{"formula": "InBiCl6", "sg": "No. 149", "xc": "HSE06+D3", "theoretical lowest direct band-gap energy E_dir [eV]": 4.741}
{"formula": "HfPbGe2O8", "sg": "Pmmm", "case": "on the lattice of HfSnGe2O8", "xc": "GW (G0W0@PBEsol)", "theoretical lowest direct band-gap energy E_dir [eV]": 2.140}
{"formula": "As2OSeS", "sg": "No. 1", "case": "ε_biax = -2.4% in the (010) plane", "xc": "HSE06+D3(BJ)", "theoretical lowest direct band-gap energy E_dir [eV]": 1.466, "strain energy Es [meV atom⁻¹]": 3.410, "mean in-plane stress (negative in compression) [GPa]": -1.223}
{"formula": "RbCdBiI6", "sg": "P312", "case": "at 1.5 GPa", "xc": "DD-PBE0", "theoretical lowest direct band-gap energy E_dir [eV]": 4.008}
{"formula": "In4BP5", "sg": "No. 119", "xc": "HSE06 hybrid DFT", "theoretical lowest direct band-gap energy E_dir [eV]": 0.943}
{"formula": "CaBiSe3", "sg": "No. 12", "xc": "DD-PBE0+SOC", "theoretical lowest direct band-gap energy E_dir [eV]": 1.217}
{"formula": "HfTiO4", "sg": "I41md", "xc": "OFR2", "theoretical lowest direct band-gap energy E_dir [eV]": 2.623}
{"formula": "Ca2MgS3", "sg": "No. 164", "xc": "HSE06 hybrid DFT", "theoretical lowest direct band-gap energy E_dir [eV]": 4.460}
{"formula": "Tl3In2Cl2Br3", "sg": "No. 8", "xc": "r2SCAN meta-GGA", "theoretical lowest direct band-gap energy E_dir [eV]": 2.013}
{"formula": "strontium pyrotantalate", "sg": "No. 63", "case": "at 20 GPa", "experimental value": "Sr2Ta2O7 (Cmcm) at ambient pressure: band gap 4.5 eV", "xc": "HISS+SOC", "theoretical lowest direct band-gap energy E_dir [eV]": 4.635}
{"formula": "Li2ScBO4", "sg": "No. 82", "xc": "HSE06 hybrid DFT", "theoretical lowest direct band-gap energy E_dir [eV]": 7.063}
{"formula": "K2TlVSe4", "sg": "No. 121", "case": "ε_[001] = -1%, uniaxial", "xc": "HSE06 hybrid DFT", "theoretical lowest direct band-gap energy E_dir [eV]": 2.233, "strain energy Es [meV atom⁻¹]": 0.489, "uniaxial stress (tension positive) [GPa]": -0.500}